crystal	symmetry	method	result
K2As2P	C2/m	PBE	computed least direct gap 0.95 eV
BiTeO3F	P21	r2SCAN+D4	energy above competing phases 30 meV/atom
NaGeP	R3m	PBE	electron mass in the lightest direction 0.23 mₑ; electron mass in the heaviest direction 0.44 mₑ; density-of-states mass of the electrons 0.94 mₑ; electrons' distance to the next band at their edge 2.10 eV; electrons' least distance to the next band, among the states near their edge 1.81 eV; hole mass in the lightest direction 0.17 mₑ
Ca7Mg5Te4O24	P-4	r2SCAN, of the electrons alone, at long wavelengths	refractive index 1.852; birefringence 0.001